Simulation summary

Pb3SiC2, sheet / RPBE (remark: doubtful) / work function: 4.13 eV
W2MoSi6 in C222, (001) surface, 13.3 Å film / AM05 / work function: 4.15 eV
Ge4H, isolated sheet, with F for the outermost H / DFT (LDA) (remark: doubtful) / work function: 7.14 eV
B33 ZrNi in Cmcm, (010) surface, 9.9 Å film / DFT-r2SCAN / work function: 3.69 eV
RuCuAl4 in I422, (100) surface, 12.0 Å film / DFT-PBEsol / work function: 4.20 eV
SiSSe, P substituting for Se in a sheet, 1 in 12 / DFT-PBE (remark: doubtful) / work function: 5.64 eV
TiNiGe2 in Pmn2_1, No. 31, (100) face, 3.9 Å film / DFT-PBEsol / work function: 4.54 eV
CoPd5I2 in I4/mmm, No. 139, isolated sheet, 2 layers / DFT (LDA) / work function: 4.58 eV